Computed values

- S-doped Σ7 (321)[-111] symmetric tilt grain boundary in fcc Cu, one solute atom per 0.96 nm²: RPBE (remark: the same calculation in r2SCAN missed its lab check) segregation energy at the preferred site with respect to the substitutional position in bulk Cu (negative = exothermic) -0.91 eV